a-InGaZnO₄ (cooling rate 3 K/ps), In atom (bonded to 6 O; 3.84 Å from the defect) at interstitial H (charge +1; as a hydroxyl; nearest metals Zn at 2.4 Å, Zn at 2.4 Å, In at 2.6 Å, Zn at 2.7 Å and In at 2.9 Å); HSE06 on r²SCAN geometries (remark: such values missed their lab check, which had only other elements; a learned potential made the glass); quadrupole coupling C_Q of ¹¹⁵In 260 MHz